Calculated properties

compound  symmetry  method  remark  energy of mixing from KMgF3 and KCaF3 in the Pm-3m structure [meV/atom]
K2CaMgF6  No. 225  TPSS  doubtful: it includes the strain energy of another functional's geometry  -3.019